DFT results

Q: What does B3LYP-D4/C-PCM give for the second intermediate formed when H$_2$O$_2$, without breaking its O-O bond, cleaves the Zr-O bond of Zr(OH)F$_2$-OZr(OH)$_3$ (cluster model of ZrO$_2$) in water (3 further explicit waters, etchant at 1 mol/L, a path on which the metal first binds the new group; at this point: with the bond whole and a new group other than water on the metal)?
A: The distance between the central Zr and the leaving O is 2.013 Å.

Q: What does PBEsol give for tetragonal (P42/nmc) Hf0.5Zr0.5O2 with Mg on 6.25% of the cation sites and compensating vacancies on 3.12% of the O sites (clamped to the polar phase's (111) plane at +2% biaxial strain, in its own lowest orientation, one quasi-random Hf15Zr15Mg2O62 cell) (remark: the same calculation in r2SCAN+rVV10 missed its lab check; the tetragonal cell is distorted, and is tetragonal only on average)?
A: The total energy relative to the ferroelectric orthorhombic (Pca2_1) film is -12.1 meV per formula unit.